{"compound": "B1 lanthanum antimonide", "method": "r2SCAN+rVV10", "interband transition threshold [eV]": 0.32, "fraction of incident sunlight absorbed by an opaque specimen [%]": 62, "visible light transmittance of a 10 nm film [%]": 39, "average interband contribution to Im(ε) in the 800–2500 nm range": 11}
{"compound": "Eu2BN2Cl", "space_group": "R-3m", "method": "r²SCAN", "interband transition threshold [eV]": 0.93, "fraction of incident sunlight absorbed by an opaque specimen [%]": 82, "visible light transmittance of a 10 nm film [%]": 77, "width of the photon-energy range with hyperbolic dispersion [eV]": 0.00, "average interband contribution to Im(ε) in the 800–2500 nm range": 2.2}
{"compound": "Tl2SbSe3", "space_group": "C2/m", "method": "r2SCAN+rVV10", "interband transition threshold [eV]": 0.35, "fraction of incident sunlight absorbed by an opaque specimen [%]": 50, "visible light transmittance of a 10 nm film [%]": 16, "width of the photon-energy range with hyperbolic dispersion [eV]": 0.00, "average interband contribution to Im(ε) in the 800–2500 nm range": 16}
{"compound": "Sc2CO", "space_group": "Pmmn", "method": "r²SCAN", "interband transition threshold [eV]": 0.44, "fraction of incident sunlight absorbed by an opaque specimen [%]": 66, "visible light transmittance of a 10 nm film [%]": 46, "width of the photon-energy range with hyperbolic dispersion [eV]": 0.00, "average interband contribution to Im(ε) in the 800–2500 nm range": 7.9}
{"compound": "KCrCl2F", "space_group": "P4/mmm", "method": "r2SCAN+U", "interband transition threshold [eV]": 1.73, "fraction of incident sunlight absorbed by an opaque specimen [%]": 90, "visible light transmittance of a 10 nm film [%]": 81, "width of the photon-energy range with hyperbolic dispersion [eV]": 0.00, "average interband contribution to Im(ε) in the 800–2500 nm range": 0.09}
{"compound": "ScCu4In", "space_group": "F-43m", "method": "r²SCAN", "interband transition threshold [eV]": 0.65, "plasmonic FOM (−Re ε/Im ε) at 633 nm": 0.80, "fraction of incident sunlight absorbed by an opaque specimen [%]": 32, "visible light transmittance of a 10 nm film [%]": 19, "average interband contribution to Im(ε) in the 800–2500 nm range": 48}
{"compound": "Ra3GaN3", "space_group": "P63/m", "method": "r2SCAN+rVV10", "interband transition threshold [eV]": 0.53, "fraction of incident sunlight absorbed by an opaque specimen [%]": 74, "visible light transmittance of a 10 nm film [%]": 63, "width of the photon-energy range with hyperbolic dispersion [eV]": 0.00, "average interband contribution to Im(ε) in the 800–2500 nm range": 2.9}
{"compound": "cubic perovskite CsYbF3", "method": "r²SCAN", "interband transition threshold [eV]": 1.89, "fraction of incident sunlight absorbed by an opaque specimen [%]": 92, "visible light transmittance of a 10 nm film [%]": 84, "average interband contribution to Im(ε) in the 800–2500 nm range": 0.15}
{"compound": "Cu4SiP10", "space_group": "R3m", "method": "r²SCAN", "interband transition threshold [eV]": 0.86, "fraction of incident sunlight absorbed by an opaque specimen [%]": 59, "visible light transmittance of a 10 nm film [%]": 30, "width of the photon-energy range with hyperbolic dispersion [eV]": 0.00, "average interband contribution to Im(ε) in the 800–2500 nm range": 2.9}
{"compound": "ordered VMnFeGe0.5Si0.5", "space_group": "P-4m2", "method": "r²SCAN", "interband transition threshold [eV]": 0.83, "fraction of incident sunlight absorbed by an opaque specimen [%]": 39, "visible light transmittance of a 10 nm film [%]": 7, "width of the photon-energy range with hyperbolic dispersion [eV]": 0.00, "average interband contribution to Im(ε) in the 800–2500 nm range": 8.2}
{"compound": "Pd2PtSe6", "space_group": "C2/m", "method": "r2SCAN+rVV10", "interband transition threshold [eV]": 0.42, "fraction of incident sunlight absorbed by an opaque specimen [%]": 50, "visible light transmittance of a 10 nm film [%]": 22, "width of the photon-energy range with hyperbolic dispersion [eV]": 0.00, "average interband contribution to Im(ε) in the 800–2500 nm range": 14}
{"compound": "AuTe2F", "space_group": "Cm", "method": "r2SCAN+rVV10", "interband transition threshold [eV]": 0.69, "fraction of incident sunlight absorbed by an opaque specimen [%]": 57, "visible light transmittance of a 10 nm film [%]": 30, "width of the photon-energy range with hyperbolic dispersion [eV]": 0.00, "average interband contribution to Im(ε) in the 800–2500 nm range": 9.0}
{"compound": "Y2CH2", "space_group": "P-3m1", "method": "r²SCAN", "interband transition threshold [eV]": 0.85, "fraction of incident sunlight absorbed by an opaque specimen [%]": 69, "visible light transmittance of a 10 nm film [%]": 50, "width of the photon-energy range with hyperbolic dispersion [eV]": 0.00, "average interband contribution to Im(ε) in the 800–2500 nm range": 3.6}
{"compound": "cubic barium bismuthate", "space_group": "Fm-3m", "method": "r²SCAN", "interband transition threshold [eV]": 1.06, "fraction of incident sunlight absorbed by an opaque specimen [%]": 69, "visible light transmittance of a 10 nm film [%]": 86, "average interband contribution to Im(ε) in the 800–2500 nm range": 8.3}
{"compound": "lithium iron arsenide (LiFeAs)", "space_group": "P4/nmm", "method": "r²SCAN", "interband transition threshold [eV]": 0.30, "fraction of incident sunlight absorbed by an opaque specimen [%]": 57, "visible light transmittance of a 10 nm film [%]": 29, "average interband contribution to Im(ε) in the 800–2500 nm range": 8.4}
{"compound": "LiIn2PaTe4", "space_group": "P2/m", "method": "r2SCAN+rVV10", "interband transition threshold [eV]": 0.56, "fraction of incident sunlight absorbed by an opaque specimen [%]": 60, "visible light transmittance of a 10 nm film [%]": 30, "width of the photon-energy range with hyperbolic dispersion [eV]": 0.00, "average interband contribution to Im(ε) in the 800–2500 nm range": 4.0}
{"compound": "CaYCuAs2", "space_group": "P63mc", "method": "r²SCAN", "interband transition threshold [eV]": 1.28, "fraction of incident sunlight absorbed by an opaque specimen [%]": 58, "visible light transmittance of a 10 nm film [%]": 21, "width of the photon-energy range with hyperbolic dispersion [eV]": 0.00, "average interband contribution to Im(ε) in the 800–2500 nm range": 0.63}
{"compound": "Ca2AgN", "space_group": "R3m", "method": "r²SCAN", "interband transition threshold [eV]": 0.32, "fraction of incident sunlight absorbed by an opaque specimen [%]": 51, "visible light transmittance of a 10 nm film [%]": 45, "width of the photon-energy range with hyperbolic dispersion [eV]": 0.51, "average interband contribution to Im(ε) in the 800–2500 nm range": 25}
{"compound": "ScGaTe2", "space_group": "R-3m", "method": "r2SCAN+rVV10", "interband transition threshold [eV]": 1.12, "fraction of incident sunlight absorbed by an opaque specimen [%]": 58, "visible light transmittance of a 10 nm film [%]": 22, "width of the photon-energy range with hyperbolic dispersion [eV]": 0.00, "average interband contribution to Im(ε) in the 800–2500 nm range": 1.1}
{"compound": "TlRa2SbO6", "space_group": "Fm-3m", "method": "r²SCAN", "interband transition threshold [eV]": 0.45, "fraction of incident sunlight absorbed by an opaque specimen [%]": 85, "visible light transmittance of a 10 nm film [%]": 84, "average interband contribution to Im(ε) in the 800–2500 nm range": 1.8}
{"compound": "HfNiIrAl", "space_group": "F-43m", "method": "r²SCAN", "interband transition threshold [eV]": 0.34, "fraction of incident sunlight absorbed by an opaque specimen [%]": 49, "visible light transmittance of a 10 nm film [%]": 35, "average interband contribution to Im(ε) in the 800–2500 nm range": 53}
{"compound": "BaPt2As2", "space_group": "C2/m", "method": "r²SCAN", "interband transition threshold [eV]": 0.35, "fraction of incident sunlight absorbed by an opaque specimen [%]": 56, "visible light transmittance of a 10 nm film [%]": 29, "width of the photon-energy range with hyperbolic dispersion [eV]": 0.00, "average interband contribution to Im(ε) in the 800–2500 nm range": 13}
{"compound": "lead dioxide (PbO2)", "space_group": "Pnma", "method": "r²SCAN", "interband transition threshold [eV]": 0.48, "fraction of incident sunlight absorbed by an opaque specimen [%]": 77, "visible light transmittance of a 10 nm film [%]": 67, "width of the photon-energy range with hyperbolic dispersion [eV]": 0.00, "average interband contribution to Im(ε) in the 800–2500 nm range": 2.3}
{"compound": "Cs2In3", "space_group": "I4/mmm", "method": "r²SCAN", "interband transition threshold [eV]": 0.40, "fraction of incident sunlight absorbed by an opaque specimen [%]": 49, "visible light transmittance of a 10 nm film [%]": 24, "width of the photon-energy range with hyperbolic dispersion [eV]": 0.00, "average interband contribution to Im(ε) in the 800–2500 nm range": 13}
{"compound": "YScCSe", "space_group": "P-6m2", "method": "r²SCAN", "interband transition threshold [eV]": 0.71, "fraction of incident sunlight absorbed by an opaque specimen [%]": 64, "visible light transmittance of a 10 nm film [%]": 36, "width of the photon-energy range with hyperbolic dispersion [eV]": 0.00, "average interband contribution to Im(ε) in the 800–2500 nm range": 4.0}
{"compound": "Cs2PbAs2S6", "space_group": "P-3m1", "method": "r2SCAN+rVV10", "interband transition threshold [eV]": 0.77, "fraction of incident sunlight absorbed by an opaque specimen [%]": 77, "visible light transmittance of a 10 nm film [%]": 74, "width of the photon-energy range with hyperbolic dispersion [eV]": 0.00, "average interband contribution to Im(ε) in the 800–2500 nm range": 2.6}
{"compound": "CuAsSe2", "space_group": "Cm", "method": "r2SCAN+rVV10", "interband transition threshold [eV]": 0.44, "fraction of incident sunlight absorbed by an opaque specimen [%]": 65, "visible light transmittance of a 10 nm film [%]": 38, "width of the photon-energy range with hyperbolic dispersion [eV]": 0.00, "average interband contribution to Im(ε) in the 800–2500 nm range": 4.5}
{"compound": "Sc2CS", "space_group": "P63/mmc", "method": "r²SCAN", "interband transition threshold [eV]": 0.76, "fraction of incident sunlight absorbed by an opaque specimen [%]": 63, "visible light transmittance of a 10 nm film [%]": 35, "width of the photon-energy range with hyperbolic dispersion [eV]": 0.00, "average interband contribution to Im(ε) in the 800–2500 nm range": 3.8}
{"compound": "YGaTe2", "space_group": "R-3m", "method": "r2SCAN+rVV10", "interband transition threshold [eV]": 1.78, "fraction of incident sunlight absorbed by an opaque specimen [%]": 62, "visible light transmittance of a 10 nm film [%]": 38, "width of the photon-energy range with hyperbolic dispersion [eV]": 0.00, "average interband contribution to Im(ε) in the 800–2500 nm range": 0.08}
{"compound": "Au2SbP2", "space_group": "C2/m", "method": "r²SCAN", "interband transition threshold [eV]": 0.32, "fraction of incident sunlight absorbed by an opaque specimen [%]": 49, "visible light transmittance of a 10 nm film [%]": 23, "width of the photon-energy range with hyperbolic dispersion [eV]": 0.00, "average interband contribution to Im(ε) in the 800–2500 nm range": 21}
{"compound": "RbCuPtSe3", "space_group": "P21/m", "method": "r2SCAN+rVV10", "interband transition threshold [eV]": 0.36, "fraction of incident sunlight absorbed by an opaque specimen [%]": 66, "visible light transmittance of a 10 nm film [%]": 48, "width of the photon-energy range with hyperbolic dispersion [eV]": 0.07, "average interband contribution to Im(ε) in the 800–2500 nm range": 5.0}
{"compound": "AgBiTeO6", "space_group": "P-31c", "method": "r²SCAN", "interband transition threshold [eV]": 0.40, "fraction of incident sunlight absorbed by an opaque specimen [%]": 83, "visible light transmittance of a 10 nm film [%]": 87, "width of the photon-energy range with hyperbolic dispersion [eV]": 0.00, "average interband contribution to Im(ε) in the 800–2500 nm range": 3.9}